Calculated properties

According to GGA-PBEsol, wurtzite AlN with Dy on 16.7% of the cation sites (stress-free, one quasi-random Al40Dy8N48 cell, uniform polarization reversal through the layered hexagonal structure) (remark: not checked against measurements) has a polarisation switching barrier of 203.9 meV per formula unit, an end-point energy difference of the switching path (final minus initial) at fixed dopant arrangement of 4.9 meV per formula unit and a P_s = ΔP/2 along the c axis of 119.9 μC/cm2.

At the HSE06 (partly with r2SCAN force constants) + T-matrix level, Sb_C in 4H-CSi (P6₃mc, No. 186) (4H structure, h site of the C sublattice, charge-neutral, 1 unpaired spin) (remark: not checked against measurements; leaves out scattering by the defect's spin or reorientation; from a small supercell, whose images affect the defect strongly) shows a frequency of resonant phonon scattering of 3.6 THz.

At the HSE06 on r2SCAN+rVV10 geometries level, W on the Ti site at the 180° ferroelectric domain wall on the (100) plane in tetragonal BaTiO₃ (under SrTiO₃ epitaxial constraint on a and b, charge state +2, defect at (0.5, 0.5, 0.5) in paraelectric-cell coordinates, wall area per defect 65 Å², wall advancing as a flat plane) (remark: not checked against measurements; may not be converged with the cell's length) shows a barrier to domain-wall motion in the defect-free reference, same wall area of 0.413 eV.

At the PBE0-D3(BJ)//ωB97X-D3(BJ) level, the gas-phase dissociation GaHF → GaF + H (remark: not checked against measurements) shows a 0 K bond dissociation energy of 0.85 eV.